Computed values

Within r²SCAN+rVV10, the etch step CF4(g) → CF3 (on 1 Pt) + F (on 1 Pt) (CF4 breaking its C-F bond) on clean Pt(111) (1.07 nm² supercell) (remark: its electronic state is in doubt) is found to have a Bader charge of the reacting C atom at the transition state of 2.12 e and a Bader charge of the reacting F atom at the transition state of -0.58 e.